We ran ωB97M-V//ωB97X-D3(BJ) on the protonolysis reaction MoO2I2(g) + CH3OH(g) → MoO2(CH3O)I(g) + HI(g) (remark: this method missed its lab check on activation energies) and found that its activation enthalpy at 298 K (from separated reactants, singlet path) is 39.1 kJ/mol.
We ran ωB97M(2)//ωB97M-V on the gas-phase reaction SiH3(GeH3) → SiH2 + GeH4 (remark: the same calculation in ωB97M-V missed its lab check; the saddle lies below the separated products) and found that its activation enthalpy at 298 K (one step) is 206.8 kJ/mol.
We ran CCSD(T)//PBE0-D3(BJ) on the gas-phase reaction ZrCl3(NMe2) → ZrHCl3 + MeN=CH2 (remark: not checked against measurements; the saddle lies below the separated products) and found that its activation enthalpy at 298 K (one step) is 185.2 kJ/mol.
When the gas-phase reaction InH2(CF3) → InH + CHF3 is calculated with CCSD(T)//PBE0-D3(BJ) (remark: not checked against measurements), the activation enthalpy at 298 K (one step) is 209.2 kJ/mol.
We ran CCSD(T)//PBE0-D3(BJ) on the gas-phase reaction AlCl2(NHiPr) → AlHCl2 + HN=CMe2 (remark: not checked against measurements; the saddle lies below the separated products) and found that its activation enthalpy at 298 K (one step) is 134.8 kJ/mol.
We ran CCSD(T)//PBE0-D3(BJ) on the gas-phase reaction AlH(CH3)F → Al(CH3) + HF (remark: the same calculation in ωB97M-V missed its lab check on main-group barriers) and found that its activation enthalpy at 298 K (one step) is 334.3 kJ/mol.
We ran ωB97M-V//ωB97X-D3(BJ) on the gas-phase reaction HF + SiH3OSiOSiH3 → SiHF(OSiH3)2 (second reactant: a molecular model of a twofold Si, which is a silylene; surface modeled: silica) (remark: not checked against measurements) and found that its activation enthalpy at 298 K (from separated reactants, singlet path) is 63.4 kJ/mol.
When the gas-phase reaction Mo(NtBu)2(NMe2)2 + NH3 → Mo(NtBu)2(NH2)(NMe2) + HNMe2 is calculated with ωB97M-V//PBE0-D3(BJ) (remark: not checked against measurements; the barrier from the reactants' complex may be much higher), the activation enthalpy at 298 K (one step, from separated reactants) is 50.2 kJ/mol, the Gibbs energy of activation at 298 K and 1 bar (one step, from separated reactants) is 98 kJ/mol, the Gibbs energy of activation at 500 K and 1 bar (one step, from separated reactants) is 130 kJ/mol and the Gibbs energy of activation at 700 K and 1 bar (one step, from separated reactants) is 162 kJ/mol.